Computed values

4H-SiC (P63mc), Ga on Si's site next to O on C's site, in its lowest form at each charge by HSE06 (remark: not checked against measurements) -> V$_{rel}$ (q = 0) 5.0 Å³, formation energy sensitivity to equibiaxial tensile strain in the (001) plane for the defect with charge 0, ∂E$_{form}$/∂ε -150 meV/%, minimum ∂E$_{form}$/∂ε over orientations, uniaxial tension along [100] with lateral relaxation, charge state 0 -102 meV/%, strain sensitivity of the defect formation energy under [100] uniaxial tensile stress, signed maximum over orientations (q = 0) -24 meV/%
alpha-Al2O3 (R-3c), Zr on Al's site next to interstitial H, in its lowest form at each charge by DD-r²SCAN (remark: the pair may not be bound; not checked against measurements) -> Ω$_{rel}$ for q = +2 with E$_F$ at the valence-band maximum 16.4 Å³, relaxation volume of the defect with charge +2, electron chemical potential at the CBM 32.5 Å³, dE_f/dε_∥ ((001) biaxial strain, tension positive, charge state +2, E$_F$ = E$_{VBM}$) -170 meV/%, strain derivative of the defect formation energy for uniaxial stress along [100] (tensile strain positive), charge state +2, E$_F$ at the VBM, minimum over defect orientations -89 meV/%, max ∂E$_{form}$/∂ε for [100] uniaxial stress, tension positive, maximum taken over orientations, charge state q = +2, ε$_F$ = VBM -8 meV/%